## U₃Rb₃Ge₂O₁₃ (space group P6̄2c)
r2SCAN+U shifted to the HSE06 gap results
refractive index at 589 nm (across c): 1.88
refractive index at 589 nm (along c): 1.94

## C18H12N4 (space group P-1)
r2SCAN+rVV10 shifted to the HSE06 gap results
refractive index at 589 nm (at 53° from c): 1.56
refractive index at 589 nm (at 41° from b): 2.07
refractive index at 589 nm (at 31° from a): 4.49